Computed values

PBEsol on r2SCAN+rVV10 geometries gives an unsupported (001) nanosheet comprising 12 cationic layers of orthorhombic Pca21-HfO2 (polar axis along c, clean surfaces, labeled by the as-cut polarization) (remark: not checked against measurements; the film left that phase as it relaxed, and what it became depends on the search; the phase may yet survive in DFT; a lower form may have been missed) a surface excess energy per unit area relative to the parent crystal, averaged over both sides of 1.666 J/m2, a ΔE_tot w.r.t. the bulk P21/c phase of 287.1 meV per cation and a vacuum level of the positively polarized surface relative to the negatively polarized surface of 0.01 eV.

r2SCAN+rVV10 gives a t-Hf0.5Zr0.5O2 (101) slab in vacuum (P42/nmc, 3 cation layers) (Miller indices referred to a 3.6 × 3.6 × 5.2 Å cell, alternating Hf and Zr planes, 4 O each replaced by 2 F per surface per 45 Å² cell) (remark: not checked against measurements; the film left that phase as it relaxed, and what it became depends on the search; the phase may yet survive in DFT) a surface excess energy per unit area, averaged over the top and bottom surfaces and referenced to the crystal and free HF and H2O at 0 K of -1.023 J/m2, a total energy referenced to the monoclinic (P21/c) bulk crystal and isolated HF and H2O at T = 0 K of -385.0 meV per cation, a surface reaction energy for HF on the bare film, per O swapped for 2 F with H2O eliminated (negative if downhill) of -1.771 eV and an absolute electrostatic potential energy difference between the vacuum regions on either side of the slab of 0.90 eV.

PBEsol on r2SCAN+rVV10 geometries gives a free-standing (011) film of 8 cation layers cut from polar orthorhombic (Pca21) ZrO2 (polar axis c, 1×2 cell, with 1 × (OH⁻ added on the positive face and H⁺ added on the negative face) per 76 Å² cell) (remark: not checked against measurements; includes the effect of the field from its faces' net charge) a surface excess energy per unit area relative to the parent crystal and gaseous H2O at 0 K, averaged over both sides of 1.257 J/m2 and a relative energy ΔE taking the bulk m-phase (P21/c) and isolated H2O at 0 K as zero of 423.3 meV per cation.